Q: What does PET-OMat-S (machine-learned potential) give for Ga4Al2PSb5 (R3)?
A: The elastic Debye temperature θD is 270.2 K.

Task: estimate the r2SCAN+SOC result for monoclinic Sc4BiS2 (P21/m, #11).
Answer: average DOS within approximately ±0.4 eV of the Fermi level 0.547 states/eV per atom

Task: estimate the MACE-MPA-0 (machine-learned potential) result for the (11-20) face of rhombohedral LaOH (R-3m, #166) (4.0 Å film).
Answer: γ_surf 0.8 J/m²

Q: What does DFT (LDA) give for Ni10AlGaAs2 (I4/mmm) (remark: doubtful: it includes the strain energy of another functional's geometry)?
A: The formation energy per atom is -0.4 eV per atom.

Q: What does r2SCAN+SOC give for the (101) face of tetragonal RhCu4Zn5 (P4/mmm, #123) (11.6 Å film) (remark: doubtful: it includes the strain energy of another functional's geometry)?
A: The γ_surf is 1.7 J/m².

Task: estimate the mBEEF result for the (100) surface of NdRhSi3 (I4mm) (4.2 Å film).
Answer: average DOS within approximately ±0.2 eV of the Fermi level 0.867 states/eV per atom, spin polarization near EF 63.55 % and highest spin magnetic moment among all atomic sites 3.147 Bohr magnetons

Q: What does DFT-PBEsol give for a neutral Pt vacancy in PtAu2 (I4/mmm) (27-atom cell)?
A: The average DOS within approximately ±0.4 eV of the Fermi level is 0.513 states/eV per atom.

Q: What does r2SCAN+D3(BJ) give for LaCu2Bi2S2O4 (C2/m)?
A: The lattice parameter along the a axis is 5.537 Å, the lattice constant b is 5.537 Å and the cell parameter along the c axis is 12.15 Å.

Task: estimate the SOGGA result for N substituting for O (next to 2 Sc and 2 Y) in YSc2O4 (Cmcm) (1 in 24).
Answer: average DOS within approximately ±0.4 eV of the Fermi level 0.180 states/eV per atom

Task: estimate the DFT (r2SCAN) result for the (100) face of tetragonal MgAg2TiSe4 (I-4, #82) (11.8 Å film).
Answer: valence band maximum below the vacuum level 6.1 eV

Q: What does DFT-PBEsol give for the (001) face of triclinic Mg5Rh4Ga2 (P-1, #2) (22.4 Å film)?
A: The theoretical electronic band gap is 0.0 eV.

Task: estimate the EAM (force field) result for monoclinic WPd2Au2 (Cm, #8).
Answer: volume 16 A^3/atom

Task: estimate the r2SCAN+SOC result for Zn substituting for Al (8-fold site) in BaGa4Al3 (P4/mmm) (1 in 12).
Answer: average DOS within approximately ±0.4 eV of the Fermi level 0.264 states/eV per atom

Q: What does hybrid DFT (HSE06) give for the (100) face of tetragonal SnHg3S4 (I-42m, #121) (15.0 Å film)?
A: The valence band maximum below the vacuum level is 5.1 eV.

Q: What does DFT (r2SCAN) give for orthorhombic LaCe2Fe3Ge9 (Fmm2, #42)?
A: The crystallographic density Dx is 7.536 g/cm3, the mean nearest-neighbour distance is 2.441 Å, the lattice parameter along the a axis is 6.063 Å, the lattice constant b is 18.20 Å, the cell parameter along the c axis is 9.910 Å and the mean nearest-neighbour (NN) distance of cerium for a coordination number of 17 is 3.271 Å.

Q: What does DFT-PBEsol give for Al replacing Fe (site 5 of 8) in trigonal Fe8CoNi (P3m1, #156) (4.17% Al) (remark: doubtful)?
A: The average DOS within approximately ±0.4 eV of the Fermi level is 1.273 states/eV per atom, the spin polarization near EF is 0.39 %, the total spin moment per cell is 9.966 Bohr magnetons and the highest spin magnetic moment among all atomic sites is 1.427 Bohr magnetons.

Q: What does DFT-PBEsol give for Si substituting for C (site 3 of 3) in Ti4Cr2C3N3 (P3m1) (1 in 12)?
A: The lattice parameter along the a axis is 3.009 Å, the cell parameter along the c axis is 14.41 Å, the ⟨dNN⟩ (dopant site, 6-fold coordination) is 2.335 Å and the volumetric strain based on volume per atom is 1.741 %.

Q: What does PET-OMat-S+D3(BJ) (machine-learned potential) give for As substituting for S (site 1 of 2) in GaSH (P1) (1 in 8)?
A: The substitution energy E_sub is 1.9 eV.

Task: estimate the hybrid DFT (HSE06) result for the (010) face of monoclinic In2B2PAs3 (Cm, #8) (9.3 Å film).
Answer: theoretical lowest direct band-gap energy E_dir 1.068 eV

Q: What does hybrid DFT (HSE06) give for orthorhombic BaPtPdAl2 (Cmme, #67) (remark: doubtful: it includes the strain energy of another functional's geometry)?
A: The formation energy per atom is -0.9 eV per atom.

Task: estimate the hybrid DFT (HSE06) result for Cd2Zn3S5 (C2).
Answer: min. internuclear distance 2.351 Å

Q: What does optB88-vdW give for tetragonal ordered Ga2GeSe0.5S0.5 (I-4, #82)?
A: The Γ-point frequency of the computational cell's topmost phonon branch is 292.3 cm-1.

Task: estimate the r2SCAN+SOC result for the (10-10) surface of MgLaCu2 (P63/mmc) (11.9 Å film).
Answer: vacuum work function 3.0 eV

Task: estimate the r2SCAN+D3(BJ)+SOC result for a neutral Br vacancy in Cs2SnBr4I2 (I4/mmm) (36-atom cell, from the pure elements) (remark: doubtful: it includes the strain energy of another functional's geometry).
Answer: E_f 1.9 eV

Q: What does DFT (r2SCAN) give for monoclinic LaY5Ir2O14 (C2/m, #12)?
A: The formation energy per atom is -2.9 eV per atom.

Task: estimate the hybrid DFT (HSE06) result for a thin (10-10)-oriented layer of Mo2GaC (about 8 Å thick, with In for the outermost Ga).
Answer: average DOS within approximately ±0.2 eV of the Fermi level 0.502 states/eV per atom

Task: estimate the BEEF-vdW result for rhombohedral Sc2BiTe (R-3m, #166).
Answer: volume 27 A^3/atom

Q: What does DFT-PBEsol give for monoclinic ordered CsUO3Br0.5Cl0.5 (Pm, #6)?
A: The aggregate shear-wave velocity VS is 1.558 km/s and the elastic Debye temperature θD is 181.3 K.

Task: estimate the HSEsol result for the (010) surface of SrNi2ZnF8 (Cmmm) (10.5 Å film).
Answer: valence band maximum below the vacuum level 8.1 eV

Task: estimate the DFT (LDA) result for cubic Rb2LiHgF6 (Fm-3m, #225).
Answer: volume 14 A^3/atom

Task: estimate the GAM result for Hg replacing Zn (next to 2 Ge and 1 Zn) in orthorhombic La2Zn3Ge (Pmm2, #25) (1 in 12).
Answer: average DOS within approximately ±0.4 eV of the Fermi level 0.929 states/eV per atom

Task: estimate the DFT (LDA) result for the (100) face of tetragonal SrCaAg (I4mm, #107) (7.6 Å film) (remark: doubtful: the cells may differ in a second way, such as a distortion that only some of them made, so their differences needn't come from the stated change).
Answer: vacuum work function 2.0 eV